1. monoclinic HfO2 (P21/c), Sr on Hf's site next to interstitial F: r2SCAN meta-GGA (remark: Sr_Hf–F_i(-1) can rearrange into a lower defect; the host may rearrange around Sr_Hf–F_i(-1); Sr_Hf–F_i can rearrange into a lower defect) metastable charge-state transition level (-/2-) referenced to the VBM 1.62 eV